{"formula": "HfTiSe2Te2", "sg": "Cm, No. 8", "case": "two-dimensional (2D) nanosheet, 3L", "xc": "r2SCAN+D3(BJ)", "cleavage energy [J m-2]": 0.39}
{"formula": "RbAgI2", "sg": "I-4m2", "case": "(100) surface, 9.0 Å film", "xc": "TM", "remark": "doubtful: it includes the strain energy of another functional's geometry", "surface formation energy [J m-2]": 0.20}
{"formula": "YAuCuIn(110) slab", "sg": "F-43m, No. 216", "case": "4.8 Å thin film", "xc": "rMS-RPBEl", "N(E) within ~0.2 eV of E_F [states/eV per atom]": 0.485}
{"formula": "paraelectric antimony sulphoiodide", "sg": "Pnma, No. 62", "case": "V_I^{0}, 24-atom supercell, elemental reference states", "xc": "DFT-LDA", "remark": "doubtful: it includes the strain energy of another functional's geometry", "formation enthalpy [eV]": 2.32}